Computed values

PET-OMat-S (machine-learned potential) gives fluorite-type PtIn$_{2}$ (remark: without LO-TO splitting) a highest zone-center phonon of 127 cm⁻¹. r²SCAN predicts that WMo$_{2}$Si$_{6}$ [C222] (+3% biaxial strain in the (010) plane) has a longest distance from Si to its first shell of neighbours of 2.731 Å and a strain normal to the (010) plane of -1.219 %. PBE+D3(BJ) gives GeSiN$_{2}$ [R3m] (remark: doubtful: the cell is unstable against strain in DFT) an elastic constant C11 of 336.0 GPa, an elastic constant C12 of 89.35 GPa, an elastic constant C13 of -0.34 GPa, an elastic constant C33 of 43.87 GPa and an elastic constant C44 of -8.53 GPa. GGA-PBEsol predicts that CoCuAl$_{2}$ [P4/mmm] (at 5 GPa) has a lattice constant a of 2.818 Å, a lattice constant c of 5.894 Å, a density of 6.260 g/cm³, a mean distance to the nearest neighbour of 2.454 Å, a shortest distance from Al to its first shell of neighbours of 2.429 Å and a longest distance from Al to its first shell of neighbours of 2.818 Å.